crystal; symmetry; case; theory; remark; result
Rh₆B₆H; P6̄2m, #189; spin-restricted; r2SCAN meta-GGA; -; mean atomic volume 9.5 A^3/atom
CsCuSnF6; I-4m2; -; r2SCAN meta-GGA; -; ΔHf -2.46 eV atom⁻¹
LuBiO₂Cl₂; P2₁/m, #11; -; r²SCAN+D4, averaged at 300 K; -; avg. mh* 1.65 mₑ
CaNiSiH; P4/nmm, #129; -; r²SCAN+rVV10; -; mean atomic volume 14.7 A^3/atom
CsNdHf₂O₆; P4/mmm, #123; -; r2SCAN meta-GGA; 4f moments left out; net magnetic moment μ 0.00 μ_B/atom
lithium aluminate (LiAlO₂); R3̄m, #166; -; HSE06 hybrid DFT; -; calculated Eg 8.07 eV
Sr₂ThC₆; P2₁/c, #14; -; r²SCAN+rVV10; -; ΔHf -0.22 eV atom⁻¹
NdNiGe₃; I4mm, #107; -; r2SCAN meta-GGA; -; ΔHf -0.57 eV atom⁻¹